Q: What does linear response in PBEsol give for PdAgH2 [R-3m]?
A: The λe-ph is 0.45.